First-principles data

Formula  Space group  Case  Theory  Remark  Energy relative to the Pmm2 order [meV/atom]
Mo3VS8  P63/mmc  -  HSE06  doubtful: it includes the strain energy of another functional's geometry  6.459
ScCoBC  Pmc2₁, #26  -  AM05  doubtful: it includes the strain energy of another functional's geometry  -35.96
Mg₂HgZnSeTe₃  Pm, #6  -  mBEEF  doubtful: it includes the strain energy of another functional's geometry  -24.83
In4AsSb3  Amm2  -  WC  doubtful: it includes the strain energy of another functional's geometry  5.686
Zn₃HgSe₄  Pmm2, #25  Pm site ordering  HSE06  -  0.032
GaInPAs  I4̄m2, #119  -  r2SCAN+D3(BJ)  doubtful: it includes the strain energy of another functional's geometry  10.87
Ni4Sn3Sb  Cm  -  LDA  doubtful: it includes the strain energy of another functional's geometry  -2.302
SiSSe  I4̄m2, #119  -  r2SCAN+D3(BJ)  -  0.754
Ti₂SSe₃  Cm, #8  -  TM  doubtful: it includes the strain energy of another functional's geometry  -4.664
CdHgSSe  P222₁, #17  -  PBEsol+D3  doubtful: it includes the strain energy of another functional's geometry  0.016